We ran r2SCAN on RhSr₂F₈ (space group C2/m, no. 12) and found that its max. atomic-sphere spin moment m_s is 0.56 μ_B. We ran r2SCAN on YSc2Au (space group Immm) and found that its g(E_F) is 0.83 per eV per atom. When ScCuCa₂O₃Se (space group P4/nmm, no. 129) is calculated with r2SCAN, the number of electrons in occupied 4p states per Se atom is 5.1 and the centre of gravity of the occupied Se 4p states with respect to the top of the valence band is -3.67 eV. We ran r2SCAN on Ir₅Rh (space group Cmmm, no. 65) and found that its shortest Ir–Ir distance is 2.69 Å and its shortest Rh–Ir bond length is 2.71 Å.